Computed values

At the RPBE ΔSCF on r2SCAN+rVV10 geometries level, a C atom (bonded to 3 H and N; one of 6 alike) of intact adsorbed ZrCp(NMe2)3 on uncovered (0001) face of ruthenium (at a coverage of 0.99/nm²) (remark: not checked against measurements; partly dissociated, with a bond stretched by over 18%) shows a C 1s binding energy plus the adsorbate-free surface's work function, minus the 1s binding energy of C bonded to 3 H and N in gas-phase ZrCp(NMe2)3 of -0.22 eV. At the B2GP-PLYP-D3(BJ)//ωB97X-D3(BJ) level, dissociative electron attachment to gas-phase Cr(CO)₅(OH₂) producing Cr(CO)₅⁻ and H₂O (remark: not checked against measurements; spin-contaminated) shows a thermodynamic threshold (T = 0 K) of -0.92 eV. According to harmonic transition-state theory on RPBE//rev-vdW-DF2, Co(CH₂CCH₂)(CO)₂* dissociation into Co(CH₂CCH₂)(CO)* and CO* on Co(0001) (remark: the saddle has no imaginary mode on a rigid slab; an earlier saddle may be higher) has a log10 k_fwd (s⁻¹) at 200 °C of 13.0, a log10 k_fwd (s⁻¹) at 300 °C of 13.1, a log10 k_fwd (s⁻¹) at 400 °C of 13.1 and a log10 of the reverse reaction rate per site in s⁻¹ at unit coverages and 300 °C of 8.9. According to optB88-vdW//rev-vdW-DF2, CO adsorbate on Al/Cu-terminated η2-CuAl(001) slab (axes b < c < a) (remark: the same calculation in rev-vdW-DF2 missed its lab check) has an adsorption energy E_ads (negative = bound) of -0.80 eV and an E_f [CH₄(g)/H₂O(g)/H₂(g) reference] of 1.83 eV. At the hybrid DFT (HSE06) level, Pt on Mg's site in MgO (Fm-3m) (charge 0, spin 1, about Oh symmetry, nucleus: O with 5 Mg at 2.02 to 2.12 Å and 1 Pt at 2.23 Å, 2.23 Å from the atom with the most spin, mean of 6 alike) shows a ¹⁷O A_iso of -38.0 MHz, an anisotropic ¹⁷O hyperfine coupling constant b (A∥ = a + 2b) of -9.21 MHz, a quadrupolar coupling constant χ of oxygen-17 of -2.93 MHz, a η_Q of 0.00, a local spin population from Voronoi analysis of 0.103 electrons and an atomic s spin population ρ_s (PAW sphere) of 0.009 electrons. According to BEEF-vdW on rev-vdW-DF2 geometries, an ordered monolayer of the silanetriol C11H24O3Si (O-H* + R-Si(OH)3 → O-Si(OH)2R* + H2O, R = undec-10-enyl) on β-Si3N4(0001) with 6.0 OH and 6.0 NH per nm² (remark: this kind of calculation missed its lab check; the silanes aren't cross-linked) has an energetically most favourable coverage on a per-molecule basis, of 2 and 4 of 2.00 molecules/nm². At the hybrid DFT (HSE06) level, an As dangling bond (backed by one As, one Ga and one In) with added Cl near the interface of Al2O3 on As-terminated In0.5Ga0.5As(001) (1.3 Å into the In0.5Ga0.5As from interface 2, the lower As-terminated (001) face of In0.5Ga0.5As against Al2O3) (remark: one site in one model; the site was built around H, so may be tight; a lower structure may be missing; the passivant doesn't stay bonded at the defect; the defect moves or rebonds away from this site; not checked against measurements) shows a final-minus-initial energy of the passivation reaction, exchanging atoms with molecular Cl₂, at E_F = E_v + E_g/2 of In₀.₅Ga₀.₅As of -1.01 eV and a ΔE_pass for HCl → 1/2 H₂ passivation (exothermic < 0), E_F at midgap of In₀.₅Ga₀.₅As of -0.03 eV. At the DFT (r2SCAN) level, the recoil ejection of In from the surface of uncovered In₀.₅Ga₀.₅As(110) substrate (In recoil at polar 25° from the outward normal, random open azimuth, In 0.71 Å below the topmost atom with 3 bonds to surface As atoms, 1.46 nm² slab cell, 0 K) (remark: not checked against measurements) shows a rigid dissociation energy for loss of neutral In (no atoms relaxed) of 5.33 eV. According to r2SCAN on r2SCAN+rVV10 geometries, a surface O atom (bonded to 3 Cu, and to Si of the adsorbate; 0.2 Å above the adsorbate-free surface's top heavy atom) beside reacted Si2Cl6 (split into Cl4Si2 (on Cu and O) and 2 × Cl (on Cu)) on bare, unpassivated (111) Cu₂O (at a coverage of 0.81/nm²) (remark: another termination may be more stable; the surface is metastable, as it has a lower form; other products may be lower) has a Bader charge on O in the ground state of -1.42 e and an O Bader charge (core-hole state, incl. hole charge) of -0.89 e. At the r2SCAN+rVV10 level, hexagonal wurtzite Al₀.₇₅Sc₀.₂₅N with a cation-site Si fraction of 4.17% and an anion-site C fraction of 4.17% (σ = 0, Al₃₄Sc₁₂Si₂C₂N₄₆ SQS (one configuration), lowest path found for P reversal of 48 f.u., no constraint on the path) (remark: not checked against measurements) shows a barrier height for polarization switching of 86.7 meV per formula unit. According to r2SCAN-D4//ωB97X-D3(BJ), gaseous Ir((CH3)3CNH)Cl2 (remark: strong spin-orbit coupling is left out) has a spin-splitting energy E(S = 1) − E(S = 0) of 28.4 kJ mol⁻¹. At the r2SCAN+rVV10 level, (Zn, Ge) co-doped layered hexagonal AlN with 8.33% Zn and 8.33% Ge on the cation sites, layers held flat (fully relaxed, single Al₄₀Zn₄Ge₄N₄₈ SQS) shows an effective coordination number around N of 4.5 and an average bond distance of N to its bonded neighbors of 1.947 Å. At the r2SCAN+rVV10 level, the reaction InI2* + F* + SiI4(g) → InI3* + SiFI3(g) at a top In atom (originally bonded to 3 O and 3 F) on In₂O₃(111) (bixbyite, Ia-3, fluorinated surface, 3.4 F/nm²) (periodic surface cell, 1.78 nm² in area) (remark: not checked against measurements; a state may be metastable) shows a ligand-uptake reaction energy of -0.89 eV. At the r2SCAN+rVV10 level, a shorted capacitor of polar (Pca21) Hf0.5Zr0.5O2 (111) between Ru(0001) electrodes (6 cation planes thick, ordered alloy, hcp Ru strained to fit the film, abrupt single-domain model, polarization counted from cubic fluorite, with Al in place of the metal of the electrode's first plane at its top interface, polarized toward the top interface) (remark: not checked against measurements) shows a P_z(mid-film structure) − P_z(cubic fluorite) at zero field of 28.7 μC/cm², an electric displacement field at the center of the film of 27.6 μC/cm², an out-of-plane lattice strain in the center of the film relative to bulk under the same in-plane strain of 0.1 % and an average out-of-plane polar displacement of cations relative to anions in the bulk of 0.17 Å. According to DD-r2SCAN, silicon at the zirconium position next to aluminum at the zirconium position in m-zirconium dioxide (most stable configuration of each charge state) (remark: not checked against measurements) has a minimum eigenvalue of the elastic dipole tensor P(q = -1), electron chemical potential at the VBM (positive for a defect that expands the host) of -21.1 eV, an elastic dipole tensor, middle principal component, q = -1, E_F at VBM, positive if the defect expands the lattice of -7.3 eV and a largest eigenvalue of the defect force-dipole tensor at charge -1, with the Fermi level at the valence band edge (positive when the defect expands the lattice) of 4.9 eV. According to rev-vdW-DF2, the reaction SiH3Cl* → SiH3* + Cl* on Ru/Si-terminated CsCl-type RuSi(110) precovered with 2.1 tmm per nm² (0.97 nm² cell, tmm: trimethylenemethane) (remark: not checked against measurements; it may split as it lands) has a ΔE_rxn (species adsorbed separately) of 0.02 eV.